DFT results

Calculations on Ru_W point defect in suspended monolayer 2H-WSe₂ with HSE06 (remark: such sites, shapes and spins missed their lab check) yield an overall spin moment when the charge is 0 of 0.0 Bohr magnetons, a nearest-neighbor distance of the Ru atom (to Se) in the 0 charge state of 2.41 Å, a q_Bader(Ru), charge state 0 of 0.27 e, an overall spin moment when the charge is -1 of 1 Bohr magnetons, a nearest-neighbor distance of the Ru atom (to Se) in the -1 charge state of 2.43 Å and a q_Bader(Ru), charge state -1 of 0.32 e.
With HSE06, we obtain for Sn on B's site in free-standing monolayer h-BN (remark: such sites, shapes and spins missed their lab check) an overall spin moment when the charge is +1 of 0.0 Bohr magnetons, a nearest-neighbor distance of the Sn atom (to N) in the +1 charge state of 1.91 Å, a q_Bader(Sn), charge state +1 of 2.03 e, an overall spin moment when the charge is 0 of 1 Bohr magnetons, a nearest-neighbor distance of the Sn atom (to N) in the 0 charge state of 2.00 Å and a q_Bader(Sn), charge state 0 of 1.62 e.
Calculations on interstitial H at the interface between SiO₂ and Si₀.₇₅Ge₀.₂₅(110) strained to the Si lattice (0.1 Å into the Si0.75Ge0.25 from interface 2, bonded to 1 O at charge +1, bonded to 1 Si at charge -1) with HSE06 (remark: one site in one model) yield a net spin moment of the cell at charge 0 of 1 Bohr magnetons, a nearest-neighbor distance of the H atom, to Si, charge state 0 of 1.499 Å, an IAO atomic charge of H for the defect in charge state 0 of -0.14 e and a highest Hirshfeld atomic spin density, on Si, q = 0 of 0.34 Bohr magnetons.
Calculations on interstitial O near the interface of amorphous Al2O3 on amorphous InGaZn4O7 (0.3 Å into the amorphous Al2O3 from interface 2, bonded to 1 Al + 1 O at charge 0, bonded to 2 Al + 1 Ga at charge -2) with HSE06 (remark: one site in one model) yield a net spin moment of the cell at charge 0 of 0.00 Bohr magnetons, an O–O bond length, the shortest bond of the O atom, in charge state 0 of 1.459 Å and an IAO atomic charge of O for the defect in charge state 0 of -0.51 e.
Calculations on an N vacancy near the pseudomorphic Al₀.₂₅Ga₀.₇₅N/GaN(0001) interface (4.1 Å into the Al0.25Ga0.75N from interface 2, the N face, (000-1), of GaN against Al0.25Ga0.75N, at a site bonded to 1 Al + 3 Ga) with HSE06 (remark: one site in one model) yield a net spin moment of the cell at charge +2 of 1 Bohr magnetons, a shortest Ga···Ga separation across the vacancy, charge state +2 of 3.55 Å and a highest Hirshfeld atomic spin density, on Ga, q = +2 of 0.16 Bohr magnetons.
Calculations on Al on Se's site in free-standing monolayer 2H-MoSe2 with HSE06 (remark: such sites, shapes and spins missed their lab check) yield an overall spin moment when the charge is +1 of 2 Bohr magnetons, a nearest-neighbor distance of the Al atom (to Mo) in the +1 charge state of 2.71 Å, a q_Bader(Al), charge state +1 of 0.90 e, a nearest-neighbor distance of the Al atom (to Mo) in the 0 charge state of 2.74 Å, a q_Bader(Al), charge state 0 of 0.76 e and an overall spin moment when the charge is -1 of 0.0 Bohr magnetons.
Calculations on a Ga vacancy near the interface of Al2O3 on GaN(0001) (0.8 Å into the GaN from interface 1, the Ga face, (0001), of GaN against Al2O3, at a site bonded to 3 N + 1 O) with HSE06 (remark: one site in one model) yield a net spin moment of the cell at charge -1 of 2 Bohr magnetons, a shortest N···N separation across the vacancy, charge state -1 of 3.45 Å and a highest Hirshfeld atomic spin density, on N, q = -1 of 0.76 Bohr magnetons.
Calculations on near-interface N vacancy in Si₄O₅N₂/Si(001) (1.9 Å into the amorphous Si4O5N2 from interface 2, at a site bonded to 3 Si) with HSE06 (remark: one site in one model) yield a net spin moment of the cell at charge 0 of 1 Bohr magnetons, a shortest Si···Si separation across the vacancy, charge state 0 of 2.39 Å and a highest Hirshfeld atomic spin density, on Si, q = 0 of 0.22 Bohr magnetons.